crystal  space group  case  functional  CBM effective mass [m_0]
Mg$_4$Si$_3$GeN$_8$  P1, No. 1  -  DFT-PBEsol  0.32
In$_{10}$AlGaTe$_{12}$  -  2D slab  AM05  0.17
Sn$_2$SiGeO$_8$  Immm, No. 71  -  DFT (LDA)  0.25
ordered Cd$_{0.8}$Hg$_{0.2}$Te  I$\bar{4}$, No. 82  -  r2SCAN+D4  0.07
Cs2Pb2IBr5  I4/mmm  -  DFT-PBE  0.21
BiSbTe3  P2/m  -  DFT-r2SCAN  0.11
Cd$_4$ZnSe$_4$S  Cm, No. 8  -  DFT-PBEsol  0.07
CsK$_3$Se$_5$S  P1, No. 1  -  DFT-PBEsol  0.57